Calculated properties

Compound; System; Functional; Remark; Result
gaseous NiOCl; name: chlorooxonickel; ωB97M-V//ωB97X-D3(BJ); "not checked against measurements; unsure, as CCSD(T) disagrees; spin-contaminated; lacks the spin-orbit correction"; adiabatic ionisation energy to the rearranged cation 10.41 eV
gaseous MoCl4(SH); name: tetrachloro(sulfanyl)molybdenum; ωB97M-V//ωB97X-D3(BJ); not checked against measurements; adiabatic ionisation potential (AIP) for forming the cation as weakly bound fragments 8.33 eV
gaseous MnMe2; name: dimethylmanganese; ωB97M-V//ωB97X-D3(BJ); not checked against measurements; "adiabatic ionization energy 7.77 eV; vertical first electron affinity 0.56 eV; adiabatic electron affinity (AEA) 0.61 eV; anion VDE 0.56 eV"
gaseous Cu(dmap); name: (1-dimethylamino-2-propoxo)copper; PBE0-D3(BJ)//ωB97X-D3(BJ); not checked against measurements; "adiabatic ionization energy 6.82 eV; vertical first electron affinity 0.26 eV; adiabatic electron affinity (AEA) 0.51 eV; anion VDE 0.76 eV"
gaseous BHI2; name: diiodoborane; CCSD(T)//ωB97X-D3(BJ); not checked against measurements; "adiabatic ionisation energy to the rearranged cation 9.46 eV; vertical first electron affinity 0.64 eV; adiabatic electron affinity (AEA) 1.00 eV; anion VDE 1.67 eV"
gaseous AsHCl2; name: dichloroarsine; r2SCAN-D4//ωB97X-D3(BJ); not checked against measurements; "adiabatic ionization energy 9.87 eV; adiabatic electron affinity (AEA) 1.83 eV; anion VDE 3.68 eV"
gaseous Rh(NO); name: nitrosylrhodium; ωB97M-V//ωB97X-D3(BJ); "not checked against measurements; unsure, as CCSD(T) disagrees"; adiabatic ionization energy 7.81 eV
gaseous ClO; name: chlorine monoxide; PBE0-D3(BJ)//ωB97X-D3(BJ); -; adiabatic ionization energy 10.79 eV
gaseous SiH(CO); name: carbonylhydridosilicon; ωB97M-V//ωB97X-D3(BJ); not checked against measurements; adiabatic ionization energy 7.96 eV
gaseous WO(NH2); name: amidooxotungsten; B2GP-PLYP-D3(BJ)//ωB97X-D3(BJ); "not checked against measurements; a ground state's spin is unsure"; "adiabatic ionization energy 7.54 eV; adiabatic electron affinity (AEA) 1.24 eV; anion VDE 1.28 eV"
gaseous As(O)H2; name: dihydridooxoarsenic; ωB97M-V//ωB97X-D3(BJ); not checked against measurements; "adiabatic ionization energy 9.14 eV; vertical first electron affinity 1.98 eV; adiabatic electron affinity (AEA) 2.22 eV; anion VDE 2.32 eV"
gaseous TiF3Cl; name: chlorotrifluorotitanium; B2GP-PLYP-D3(BJ)//ωB97X-D3(BJ); not checked against measurements; "adiabatic ionization energy 12.04 eV; vertical first electron affinity 1.15 eV; adiabatic electron affinity (AEA) 2.03 eV; anion VDE 2.78 eV"
gaseous [ZnBr2]2; name: zinc dibromide dimer; r2SCAN-D4//ωB97X-D3(BJ); not checked against measurements; "adiabatic ionization energy 9.92 eV; vertical first electron affinity 0.79 eV; adiabatic electron affinity (anion optimises to a rearranged structure) 2.02 eV; VDE of the anion after isomerisation 3.55 eV"
gaseous GeFI3; name: fluorotriiodogermane; PBE0-D3(BJ)//ωB97X-D3(BJ); not checked against measurements; "adiabatic ionization energy 9.36 eV; adiabatic electron affinity (AEA) 2.59 eV"
gaseous SiCl3; name: silicon trichloride; ωB97M-V//ωB97X-D3(BJ); -; "adiabatic ionization energy 7.75 eV; adiabatic electron affinity (AEA) 3.03 eV"
gaseous CF3CHF; name: 1,2,2,2-tetrafluoroethyl radical; r2SCAN-D4//ωB97X-D3(BJ); -; adiabatic ionization energy 9.74 eV